Computed values

Calculations on monoclinic InAgMg₂Se₄ (Cm, No. 8) with WC yield an enthalpy of formation of -0.8 eV per atom.